Simulation summary

## Mg2PbF6 (#162)
r²SCAN results
remark: doubtful
hole mass (harmonic mean over directions): 1.240 m_e

## WCu5PtNi (I4mm)
GGA-PBEsol results
computed band gap: 0.00 eV

## Ti5Nb5Mo2 (#12), neutral Ti vacancy (V(Ti)) (next to 3 Mo, 8 Nb and 3 Ti), calculated in a cell of 36 atoms
GGA-PBEsol results
density of states within about 0.4 eV of the Fermi level: 1.368 states/eV per atom

## Ca2Pt3NiGe4 (#115), neutral Pt vacancy (V(Pt)) (4-fold site), calculated in a cell of 30 atoms
r²SCAN results
mean outward shift of the defect site's first shell of neighbours: -0.184 Å
largest shift of a host atom: 0.215 Å

## hexagonal tungsten monocarbide (#187), Sc at the W position (Sc(W)), 1-in-18 replacement
PET-OMat-S (machine-learned potential) results
substitution energy: 0.60 eV

## MgPb2S2Se (I4/mmm), P substituting for Se, 1 in 5
GGA-PBEsol results
computed widest gap near the Fermi level: 0.772 eV
computed gap between filled and empty levels: 0.000 eV

## Y3Ir (#62), (100) surface plane, slab thickness = 3.6 Å
r²SCAN results
density of states within about 0.2 eV of the Fermi level: 1.380 states/eV per atom

## Nb5Ru (#123), neutral Nb vacancy (V(Nb)) (site 1 of 3), calculated in a cell of 24 atoms
r²SCAN results
mean outward shift of the defect site's first shell of neighbours: -0.045 Å
largest shift of a host atom: 0.055 Å

## LaY2Ga6 (P-31m), Ge substituting for Ga, 1 in 18
r²SCAN results
lattice constant a: 7.297 Å
lattice constant c: 4.258 Å
mean distance from the doped site to its 3 nearest neighbours: 2.466 Å
change in volume per atom: -0.275 %

## Y2C2Se (#2), Zr at the Y position (Zr(Y)), 1-in-12 replacement
rev-vdW-DF2 results
density of states within about 0.4 eV of the Fermi level: 0.297 states/eV per atom

## NiCu5 (P-3m1), (10-10) surface, 6.5 Å film
LDA results
remark: doubtful: it includes the strain energy of another functional's geometry
surface energy: 2.61 J/m2

## Cs2IrOCl5 (#63), (001) surface plane, slab thickness = 17.3 Å
SevenNet-0 (machine-learned potential) results
surface energy: 0.07 J/m2

## Hf2NiZnN (#129), (100) surface plane, slab thickness = 13.6 Å
r²SCAN+rVV10 results
computed band gap: 0.00 eV

## AgCoTe2 (R-3m)
GGA-PBEsol results
computed band gap: 0.00 eV

## Co3CuAl4 (#10)
r²SCAN+rVV10 results
formation energy: -0.33 eV/atom

## Ca2LaIr (#62)
vdW-DF-cx results
density of states within about 0.4 eV of the Fermi level: 0.795 states/eV per atom

## GeSi2C2Sn (#186), As at the Sn position (As(Sn)), 1-in-8 replacement
GGA-PBEsol results
density of states within about 0.4 eV of the Fermi level: 0.190 states/eV per atom

## GeSiC2 (#40)
GGA-PBEsol results
volume: 13.9 Å³/atom

## hcp Co (P63/mmc), Sb substituting for Co, 1 in 36
r²SCAN+rVV10 results
remark: doubtful: it includes the strain energy of another functional's geometry
substitution energy: 0.94 eV

## HgZnSe2 (#115), neutral Hg antisite on the Se site (Hg(Se)), 32-atom supercell, elemental reference states
GGA-PBEsol results
formation energy: 2.16 eV

## Sc2HfIn3 (#123), (101) surface plane, slab thickness = 6.1 Å
GGA-PBEsol results
surface energy: 1.46 J/m2

## α-zirconium monosilicide (#62), (110) surface plane, slab thickness = 8.3 Å
HSE03 results
remark: doubtful: it includes the strain energy of another functional's geometry
surface energy: 1.93 J/m2

## Ag5In4 (#2), neutral Ag antisite on the In site (Ag(In)) (next to 9 Ag and 3 In), calculated in a cell of 36 atoms
LDA results
density of states within about 0.4 eV of the Fermi level: 0.331 states/eV per atom

## Pu2Pt (#62), (001) surface plane, slab thickness = 4.6 Å
GGA-PBEsol results
magnetic moment: 3.80 μB/atom